First-principles data

Crystal  Space group  Case  Theory  Result
D022 TaGa3  -  start: PBEsol  G₀W₀@PBEsol  lifetime of electrons at 2 eV by G0W0 from PBEsol 10.2 fs; inelastic mean free path of electrons at 2 eV by G0W0 from PBEsol 5.3 nm; lifetime of holes at 2 eV by G0W0 from PBEsol 15.0 fs; inelastic mean free path of holes at 2 eV by G0W0 from PBEsol 7.9 nm; inelastic mean free path of electrons at 5 eV by G0W0 from PBEsol 1.6 nm
half-Heusler MnNiSb  -  -  G₀W₀@PBEsol  lifetime of electrons at 2 eV by G0W0 from PBEsol 5.1 fs; inelastic mean free path of electrons at 2 eV by G0W0 from PBEsol 2.1 nm; inelastic mean free path of electrons at 5 eV by G0W0 from PBEsol 1.4 nm; lifetime of holes at 2 eV by G0W0 from PBEsol 7.8 fs; inelastic mean free path of holes at 2 eV by G0W0 from PBEsol 1.0 nm; ratio of majority to minority electrons' paths at 2 eV by G0W0 from PBEsol 4.1
rhombohedral tantalum aluminum carbide Ta2Al4C5  R-3m  start: PBEsol  G₀W₀@PBEsol  lifetime of electrons at 2 eV by G0W0 from PBEsol 7.1 fs; inelastic mean free path of electrons at 2 eV by G0W0 from PBEsol 3.2 nm; lifetime of holes at 2 eV by G0W0 from PBEsol 8.1 fs; inelastic mean free path of holes at 2 eV by G0W0 from PBEsol 2.9 nm; inelastic mean free path of electrons at 5 eV by G0W0 from PBEsol 1.6 nm
orthorhombic Ti-Zn-Al compound Ti4Zn3Al  Pmmm  start: PBEsol  G₀W₀@PBEsol  lifetime of electrons at 2 eV by G0W0 from PBEsol 3.3 fs; inelastic mean free path of electrons at 2 eV by G0W0 from PBEsol 0.9 nm; lifetime of holes at 2 eV by G0W0 from PBEsol 2.7 fs; inelastic mean free path of holes at 2 eV by G0W0 from PBEsol 1.2 nm; inelastic mean free path of electrons at 5 eV by G0W0 from PBEsol 0.4 nm